La3GaC [C2/m] by r2SCAN → formation energy from the elements -0.40 eV per atom
GaS [Pnnm] by HSE06 → computed maximum gap around the Fermi energy 2.646 eV, computed energy gap between occupied and unoccupied states 2.646 eV [measured: GaS (phase not stated): band gap = 2.5 eV (indirect, bulk)]
IrCo3Ni [R3m], (11-20) face, film 7.7 angstroms in thickness by r2SCAN → specific surface energy 2.47 J/m2
LiSrBi [P4/nmm] by HSE12 → bulk elastic modulus 32 GPa
V2IrCoSi2 [Pm], neutral vanadium vacancy (site 4 of 8), cell size N_atoms = 48 by r2SCAN → total spin moment ms of the cell 1 Bohr magnetons, highest spin magnetic moment among all atomic sites 0.646 Bohr magnetons
BaCuAs [P6_3/mmc], neutral Cu self-interstitial, 24-atom supercell, elemental reference states by r2SCAN → ΔEf 2.26 eV
argutite (GeO2), Co-on-Ge substitution, 1 out of 16 by PBEsol+U+SOC → total spin moment ms of the cell 2.995 Bohr magnetons, highest spin magnetic moment among all atomic sites 2.496 Bohr magnetons, maximum on-site orbital magnetic moment (absolute value) 0.112 Bohr magnetons
CsLaTe2 [R-3m] by HSE06 → computed maximum gap around the Fermi energy 2.388 eV, computed energy gap between occupied and unoccupied states 2.388 eV
V14PdIr [Pm-3m] by rSCAN → computed VBM–CBM gap 0.00 eV
KAuTe2 [P4/mbm] by PBEsol → bulk elastic modulus 20 GPa
Ti3Mn5 [Im-3m] by MACE-MPA-0 (machine-learned potential) → formation energy from the elements -0.21 eV per atom
Nb2CoNi3 [P6_3/mmc], (10-10) face, film 4.1 angstroms in thickness by HISS → D(E) averaged from about 0.2 eV below to about 0.2 eV above EF 0.384 states/eV per atom, spin polarization near the Fermi level 9.80 %, highest spin magnetic moment among all atomic sites 2.191 Bohr magnetons
MgZn2CoF8 [P-1] by r2SCAN+rVV10 (remark: doubtful: it includes the strain energy of another functional's geometry) → formation energy from the elements -2.86 eV per atom
Zn6S5Se [P31m], (10-10) face, film 11.4 angstroms in thickness by HSE06 → specific surface energy 0.41 J/m2
Rh3Ga [Pmmn], (100) face, film 4.4 angstroms in thickness by r2SCAN+SOC → WF 4.83 eV
LiC2HO2 [P-1], (010) face, film 9.4 angstroms in thickness by HSE06 → CBM depth below vacuum 2.60 eV
Y2ScZn [P4mm], neutral Sc vacancy, 32-atom supercell, elemental reference states by PBEsol → ΔEf 1.81 eV
YbNi2Si2 [I4/mmm], (100) face, film 5.8 angstroms in thickness by HSE06 → computed VBM–CBM gap 0.00 eV
La2Rh3Ge [P6_3/mmc], neutral Ge vacancy, cell size N_atoms = 36 by BEEF-vdW → D(E) averaged from about 0.4 eV below to about 0.4 eV above EF 0.645 states/eV per atom
Sc3GeTe2 [Fddd], (001) face, film 18.0 angstroms in thickness by HSE06 → computed VBM–CBM gap 0.00 eV
PbCd2STe2 [P3m1], (11-20) face, film 11.7 angstroms in thickness by PBEsol → CBM depth below vacuum 3.52 eV
Mo8C3P [P422] by r2SCAN+rVV10 → formation energy from the elements 0.10 eV per atom
Zr2AuAg [P4mm], neutral Zr-on-Ag antisite, 32-atom cell by r2SCAN+SOC → D(E) averaged from about 0.4 eV below to about 0.4 eV above EF 0.638 states/eV per atom
MnAs2F12 [P-1] by rVV10 → modulus of rigidity (Hill average) 12.81 GPa, Hill Young's modulus EH 32.00 GPa, highest spin magnetic moment among all atomic sites 4.340 Bohr magnetons, Poisson's ratio νH in the Hill approximation 0.249